Within HSE06@PBE, a sheet of Ga3Te2Se (Cm) (2 layers) is found to have an ionization potential (IP) of 5.35 eV. Within GGA-PBE, a (11-20)-oriented Ti4CrFe2Ni surface (R3m) (10.6-Å-thick slab) (remark: doubtful) is found to have a surface energy of 2.35 J/m^2. Within GGA-PBEsol, AuCo2NiSn4 (P2/m) is found to have a calculated VBM–CBM gap of 0.00 eV. Within GGA-PBE, Ru_Co in CoNiAl2 (P4/mmm) (on 1 of 8 sublattice sites) (remark: doubtful: it includes the strain energy of another functional's geometry) is found to have a substitution energy of -0.29 eV. Pb_Sn in HfSnO4 (Pmn21) (on 1 of 4 sublattice sites) was studied in LDA, where its substitution energy equals 2.72 eV. Within MACE-MPA-0 (machine-learned potential), a (110)-oriented TiCo2Al surface (P4/mmm) (8.3-Å-thick slab) is found to have a surface energy of 1.91 J/m^2. Within GGA-PBEsol, the (100) surface of CSi2 (Imma) (7.7 Å film) is found to have a WF of 4.45 eV. V2O2ClBr (Pmm2) was studied in LDA+U, where its net magnetic moment μ equals 0.67 μB per atom. Within r²SCAN, CdPd5Au3In3Sn3 (P31m) (far pair) is found to have an electronic DOS in a window of about ±0.4 eV centered on the Fermi energy of 0.325 states/eV per atom. N_O in K2TaSbO6 (Fm-3m) (on 1 of 24 sublattice sites) was studied in GGA-PBEsol, where its net spin magnetic moment per cell equals 1 μ_B and its largest single-site spin moment (m_max) equals 0.490 μ_B. Within GGA-PBE, the (11-20) surface of SnHfGe2 (R3m) (17.4 Å film) (remark: doubtful: the cells may differ in a second way, such as a distortion that only some of them made, so their differences needn't come from the stated change) is found to have a ⟨dNN⟩ of 2.701 Å, a height difference between the highest and lowest nuclei in the film of 11.87 Å and a minimum interatomic distance of 2.485 Å. Within GLLB-SC, SnOS (P213) is found to have a calculated VBM–CBM gap of 1.15 eV.